| Formula | System | Functional | Remark | Result |
|---|---|---|---|---|
| ferroelectric orthorhombic hafnium oxide | F_{O}-F_{O} associate, charge +1, spin 1/2, on the O site with 3 Hf at a mean 2.10 Å and the O site with 3 Hf at a mean 2.10 Å, about C1 symmetry, nucleus: F with 3 Hf at 2.17 to 2.34 Å, part of the defect, 2.17 Å from the atom with the most spin | r2SCAN on HSE06 geometries | this charge is never the stable one; the electron may be partly the host's own; in a test radical the isotropic part was over 25% off the all-electron value | isotropic ¹⁹F hyperfine coupling a 16.3 MHz; axial ¹⁹F hyperfine coupling b (A∥ = a + 2b) 4.50 MHz |
| alpha-gallium nitride | As_{N}-F_{i} associate, charge 0, spin 1/2, about Cs symmetry, nucleus: F with 3 Ga at 2.04 to 2.15 Å and 1 As at 2.15 Å, part of the defect, 2.15 Å from the atom with the most spin | DD-PBE0 on HSE06 geometries | this charge is never the stable one | isotropic ¹⁹F hyperfine coupling a 488 MHz; axial ¹⁹F hyperfine coupling b (A∥ = a + 2b) 235 MHz; net spin on the atom (in its Voronoi cell) 0.124 electrons |